Computed values

crystal, space group, functional, shear modulus [GPa], Young's modulus of elasticity [GPa]
AlCoFe6, R-3m, DFT-r2SCAN, 92, 234